Simulation summary

HSE06 gives the Rb2WS4 (100) surface (Pnma, no. 62) (S-terminated, with Rb beneath, from the bulk band edges) a CBM depth below vacuum of 2.87 eV.

HSE06 predicts that the ordered Hf0.875Zr0.125O2 (101) surface (I-4m2, no. 119) (terminated by 2 O, with 2 O and 4 Hf beneath, from the bulk band edges) has a CBM depth below vacuum of 2.01 eV.